Computed values

C12H9BNF5 (space group No. 1); r²SCAN+rVV10; theoretical density 1.56 g/cm³; energy relative to competing phases 505 meV per atom; cohesive energy (E_coh) 4.95 eV atom⁻¹
CaMg2P2 (space group P-3m1); DFT (r2SCAN); theoretical density 2.32 g/cm³; energy relative to competing phases -109 meV per atom; cohesive energy (E_coh) 3.60 eV atom⁻¹
thorium(IV) phosphide (Th3P4) (space group No. 220); DFT (r2SCAN); theoretical density 8.35 g/cm³; energy relative to competing phases -97 meV per atom; cohesive energy (E_coh) 6.11 eV atom⁻¹ [observed: density = 8.44 g/cm³ (cubic, 298 K)]
thorium ruthenium silicide ThRu3Si2 (space group No. 193); DFT (r2SCAN); theoretical density 10.03 g/cm³; energy relative to competing phases 53 meV per atom; cohesive energy (E_coh) 6.47 eV atom⁻¹; N(EF) 0.57 per eV per atom